When monoclinic Cu7Zn intermetallic (P2/m) (-3% [100] uniaxial strain, lateral dimensions fixed) is calculated with r²SCAN, the density of states within about 0.2 eV of the Fermi energy is 0.303 states/eV per atom. When GeSi3C3Sn (P3m1) (-1% uniaxial strain along [1-100]) is calculated with GFN1-xTB (tight binding), the density of states within about 0.2 eV of the Fermi energy is 0.135 states/eV per atom, the total energy per atom referenced to zero strain is 1.173 meV atom⁻¹ and the uniaxial normal stress (compression negative) is -1.855 GPa.